First-principles data

| Compound | Space group | Case | Method | Remark | Result |
|---|---|---|---|---|---|
| Sr2Sb2O2S3 | C2/m | (20-1) surface, ending in S over Sb, from the bulk band edges | r2SCAN | - | VBM depth below vacuum 4.52 eV |
| Ni₀.₀₈₃Ca₀.₉₁₇Nb₂O₆ | #60 | random solid solution | r2SCAN+U | - | average sphere-integrated spin moment magnitude per Ni atom 1.72 μB |
| Ca(SCN)₂ | #15 | Nᵢ center | r2SCAN with HSE06 band edges | - | full width at half maximum of the emission band at 300 K for electron capture at charge 0 0.51 eV |
| 4H-SiC | - | Ge_Si–Ti_Si center | HSE06 | - | binding energy (energy released on pairing) for Fermi level at the valence band maximum -0.02 eV; binding energy (energy released on pairing) for Fermi level in the middle of the gap -0.02 eV; binding energy (energy released on pairing) for Fermi level at the conduction band minimum -0.04 eV; binding energy (energy released on pairing) for neutral pair from neutral constituents -0.02 eV |
| CdZn₃Se₄ (010) surface | #38 | terminated by CdZnSe₂ over Se, from the bulk band edges | HSE06 | - | VBM depth below vacuum 6.13 eV |
| Sb₁₆Se₂₁S₃ (11̄1) surface | #2 | terminated by 4 Se over 3 Se | r2SCAN+rVV10 | - | position of filled surface states above the valence band edge 0.10 eV; isotropic part of the surface stress tensor (positive for tension) 0.2 N/m |
| LaRhIn₅ (101) surface | #123 | terminated by half a plane of La over In | r2SCAN | - | vacuum work function 3.17 eV |
| SrPdPt (101) surface | #74 | terminated by half a plane of Pt over Sr | r2SCAN | - | outward relaxation of surface Pt atoms relative to the slab center -0.14 Å |
| LaNi0.25Fe0.75O3 | R-3c | random alloy | r2SCAN+U | One of its two starts of the spins gave no result, and may have been far lower, so its energies are only upper limits | average Ni–O bond length 2.02 Å; average Fe–O bond length 2.00 Å |
| thiospinel CuCr₂S₄ (110) surface | - | terminated by S over Cr | r2SCAN | - | vacuum work function 5.90 eV |
| zavaritskite (BiOF) | - | (001) slab, terminated by F over Bi | r2SCAN | - | E_surf 0.22 J m⁻² |
| Bi2Ti4O11 | C2/c | F on O's site, site 8f at 0.18 0.26 0.72, in the growth that favours it most | r2SCAN with HSE06 band edges | further charges may be stable | ΔHf (EF = E_VBM + Eg/2) -0.45 eV |